Formula  Symmetry  Case  Functional  Remark  Result
orthorhombic TaW2MoSe8  Pmm2  neutral W-on-Se antisite (W_Se) (site 1 of 4), 24-atom supercell  GFN1-xTB (tight binding)  -  density of states within about 0.4 eV of the Fermi level 0.152 states/eV per atom
tetragonal Cu15Al4  P4/mmm  -  optB88-vdW  -  density of states within about 0.4 eV of the Fermi level 0.302 states/eV per atom
FeAl2O4 spinel  -  -  vdW-DF-C09  doubtful  density of states within about 0.4 eV of the Fermi level 0.396 states/eV per atom
Si2GeC  P-4m2  -  AM05  -  density of states within about 0.4 eV of the Fermi level 0.184 states/eV per atom
Ni2SbTe2  P63/mmc  neutral H interstitial, 30-atom cell  r²SCAN+rVV10  -  density of states within about 0.4 eV of the Fermi level 0.467 states/eV per atom
orthorhombic ordered Al1.5Ga0.5AsN  Fmm2  -  GGA-PBEsol  -  density of states within about 0.4 eV of the Fermi level 0.162 states/eV per atom; energy of mixing from Ga2AsN and Al2AsN in the P-4m2 structure -2.963 meV/atom
TbYAl8  Imm2  -  GGA-PBEsol  doubtful  density of states within about 0.4 eV of the Fermi level 0.820 states/eV per atom; spin polarisation near the Fermi level -63.45 %
β-ZrSi  -  neutral Si interstitial (Si_i), 24-atom supercell  GGA-PBEsol  -  density of states within about 0.4 eV of the Fermi level 0.356 states/eV per atom
Si4Ge3C  P-43m  -  PBE+D3(BJ)  -  density of states within about 0.4 eV of the Fermi level 0.089 states/eV per atom
monoclinic SnMoSe4  P2_1/m  -  LDA (VWN)  -  density of states within about 0.4 eV of the Fermi level 0.382 states/eV per atom
triclinic ordered In0.75Ga0.25Te  P-1  Cd replacing In (Cd_In) (site 1 of 2), site fraction 1/12  GGA-PBEsol  -  density of states within about 0.4 eV of the Fermi level 0.387 states/eV per atom
orthorhombic TaWN2  Pmm2  -  r²SCAN+rVV10  -  density of states within about 0.4 eV of the Fermi level 0.380 states/eV per atom
tetragonal AgCoAl  I4mm  neutral vacant Ag site (Vac_Ag), 27-atom supercell  GGA-PBEsol  -  density of states within about 0.4 eV of the Fermi level 0.664 states/eV per atom
L12 PtCu3  -  Ir replacing Pt (Ir_Pt), site fraction 1/8  r2SCAN meta-GGA  -  density of states within about 0.4 eV of the Fermi level 0.448 states/eV per atom
simple cubic Si  -  -  revPBE  -  density of states within about 0.4 eV of the Fermi level 0.470 states/eV per atom
rhombohedral LiAlPI  R3m  -  GGA-PBE  doubtful: the average over energy may be far from the value at the Fermi level itself, and can even change the other way  density of states within about 0.4 eV of the Fermi level 0.199 states/eV per atom
cubic ordered Ta0.5Nb0.5Co3  Fm-3m  Mo replacing Ta (Mo_Ta), site fraction 1/4  GGA-PBEsol  -  density of states within about 0.4 eV of the Fermi level 1.035 states/eV per atom
MnP-type PtSi  -  -  r²SCAN+SOC  -  density of states within about 0.4 eV of the Fermi level 0.242 states/eV per atom
trigonal TiMo3CN3  P3m1  -  GGA-PBE  -  density of states within about 0.4 eV of the Fermi level 0.459 states/eV per atom
monoclinic TiNbGe4  C2  -  r2SCAN meta-GGA  -  density of states within about 0.4 eV of the Fermi level 0.469 states/eV per atom
rhombohedral SnCdSeTe  R3m  neutral Sn-on-Se antisite (Sn_Se), 28-atom supercell  r²SCAN+SOC  -  density of states within about 0.4 eV of the Fermi level 0.199 states/eV per atom
tetragonal Ni3Cu3Al2  P-4m2  neutral vacant Al site (Vac_Al), 32-atom supercell  GGA-PBEsol  -  density of states within about 0.4 eV of the Fermi level 0.412 states/eV per atom
monoclinic NbWSe4  C2/m  -  DFT-LDA  doubtful  density of states within about 0.4 eV of the Fermi level 0.463 states/eV per atom
NbSSe  -  atomically thin sheet  rSCAN  -  density of states within about 0.4 eV of the Fermi level 0.544 states/eV per atom